{"formula": "MnFe2Co2", "sg": "Immm", "xc": "MEAM (force field)", "remark": "without LO-TO splitting", "ω_max(Γ) [cm^-1]": 263}
{"formula": "chalcopyrite CuGaSe2", "case": "(110) surface, d_slab = 4.0 Å", "xc": "DFT (PBEsol)", "surface energy per unit area [J m⁻²]": 0.37}
{"formula": "ZnIn2", "sg": "I4/mcm", "case": "(101) surface, 6.3 Å film", "xc": "DFT (PBE)", "E_vac − E_F [eV]": 4.05}
{"formula": "Ge3Si", "sg": "R3m", "case": "Sb_Ge (next to 4 Ge), 1 out of 21", "xc": "PET-MAD-S 1.6 (machine-learned potential)", "ΔE_sub [eV]": 0.73}
{"formula": "PtCuAl3", "sg": "P3m1", "xc": "DFT (PBE)", "density of states within about 0.2 eV of the Fermi energy [states/eV per atom]": 0.200}
{"formula": "FeCoB2", "case": "(010) surface slab, roughly 8 angstroms thick, using the ordered phase's crystallographic axes, outermost iron atoms replaced by nickel", "xc": "DFT (PBEsol)", "density of states within about 0.2 eV of the Fermi energy [states/eV per atom]": 0.662, "spin polarisation near the Fermi level [%]": -11.04, "largest atomic spin magnetic moment [Bohr magnetons]": 1.013}
{"formula": "GaPO4", "sg": "I-4", "case": "(100) surface, d_slab = 9.9 Å", "xc": "WC", "remark": "doubtful: it includes the strain energy of another functional's geometry", "surface energy per unit area [J m⁻²]": 0.92}
{"formula": "Sn3S5Se", "sg": "R3", "case": "freestanding sheet, 3L", "xc": "PBEsol+D3(BJ)", "remark": "doubtful", "ionization energy [eV]": 6.56}
{"formula": "Al2PAs", "sg": "R3m", "case": "Ge_P, +1.2% (0001) biaxial strain ({111} of the parent cubic lattice), 1 out of 7 replaced", "xc": "DFT (PBEsol)", "remark": "doubtful: the moment doesn't fit the electron count, so bands are partly filled on this k-mesh", "total magnetic moment per cell [Bohr magnetons]": 0.778, "largest atomic spin magnetic moment [Bohr magnetons]": 0.125}
{"formula": "Sr3Zr2SnO9", "sg": "Cmmm", "xc": "MACE-MPA-0 (machine-learned potential)", "mean atomic volume [Å3/atom]": 14.5}
{"formula": "VWSi4", "sg": "Cmmm", "case": "(010) surface, d_slab = 7.8 Å", "xc": "DFT (PBEsol)", "E_vac − E_F [eV]": 4.34}
{"formula": "Si5C4Ge", "sg": "I-4", "case": "neutral Va_Ge, 40-atom simulation cell, with respect to the elemental phases", "xc": "PET-MAD-S 1.6 (machine-learned potential)", "ΔE_f [eV]": 2.54}
{"formula": "anatase IrO2", "xc": "DFT-LDA", "remark": "doubtful: it includes the strain energy of another functional's geometry", "formation enthalpy [eV atom⁻¹]": -0.87, "expt.": "IrO2 (P42/mnm): formation enthalpy -241.5 kJ/mol (298 K)"}
{"formula": "MgZn4SSe4", "sg": "R3m", "case": "(11-20) surface, 8.0 Å film", "xc": "DFT (PBEsol)", "electron affinity [eV]": 3.72}
{"formula": "CsRbCl2", "sg": "P4/mmm", "case": "S substituting for Cl, 1 in 16", "xc": "PW91", "remark": "doubtful: it includes the strain energy of another functional's geometry", "ΔE_sub [eV]": 3.37}
{"formula": "InAl2BP4", "sg": "P3m1", "case": "neutral Al vacancy (site 1 of 2), 32-atom cell", "xc": "HSE06 hybrid DFT", "theoretical maximum gap around the Fermi energy [eV]": 0.289, "theoretical ε(lowest unoccupied) − ε(highest occupied) [eV]": 0.000}
{"formula": "MoW2O9", "sg": "P-3m1", "xc": "DFT (PBE)", "remark": "doubtful: the gap is so narrow that the bands may be inverted", "directional harmonic mean hole mass ⟨1/m_h*⟩⁻¹ [m0]": 1.667}
{"formula": "NiAs-type MgS", "case": "Ag_Mg, 1 out of 18", "xc": "DFT (PBE)", "remark": "doubtful", "total magnetic moment per cell [Bohr magnetons]": 0.992, "largest atomic spin magnetic moment [Bohr magnetons]": 0.222}
{"formula": "In6TeSSe4", "sg": "Cm", "xc": "SevenNet-l3i5+D3(BJ) (machine-learned potential)", "Hill shear modulus [GPa]": 11.16, "VRH Young's modulus [GPa]": 29.33, "Poisson's ratio (Voigt–Reuss–Hill average)": 0.313}
{"formula": "LiC6", "sg": "P6/mmm", "case": "(10-10) surface, 3.7 Å film", "xc": "DFT (PBEsol)", "surface energy per unit area [J m⁻²]": 3.86}
{"formula": "CdI2-type NiTe2", "case": "(10-10) surface, d_slab = 10.0 Å", "xc": "r2SCAN+rVV10", "density of states within about 0.2 eV of the Fermi energy [states/eV per atom]": 0.496}
{"formula": "ScNbAlGaSb2", "sg": "Cm", "xc": "DFT (PBE)", "remark": "doubtful: it includes the strain energy of another functional's geometry", "ΔE_mix vs. Amm2 ScNbGa2Sb2 and Amm2 ScNbAl2Sb2 [meV atom⁻¹]": 2.199}
{"formula": "Na3PS4", "sg": "I-43m", "case": "(001) surface, 17.3 Å film", "xc": "DFT (PBEsol)", "electron affinity [eV]": 3.45}
{"formula": "GaSb", "case": "(100) film, about 11 Å thick, with As for the outermost Sb", "xc": "vdW-DF-cx", "E_vac − E_F [eV]": 4.64}